Simulation summary

Crystal & System & Functional & Remark & Core-level Zn 2p binding-energy shift (relative to its element's mean in the defect-free film) [eV] \\
\hline
a-InGaZnO4 (low density, 5.53 g/cc) & Zn atom (neighbours O at 1.88, 1.88, 1.95 and 2.03 Å; nearest metal In at 2.96 Å; 3.88 Å from the defect) at interstitial H (charge +1; as a hydroxyl; nearest metals Zn at 2.4 Å, In at 2.6 Å, In at 2.7 Å, Ga at 2.9 Å and In at 3.4 Å) & LAK ΔSCF on r2SCAN geometries & not checked against measurements; a learned potential made the glass; includes a lasting rearrangement of the glass; without the cell's charged background, about 0.2 eV higher per unit of positive charge & -0.29 \\